PBEsol run on fluorite-type CoSi2 [No. 225], nickel at the cobalt position (Ni_Co), 1/8 substitution finished: DOS within ~0.4 eV of EF = 0.310 states/eV per atom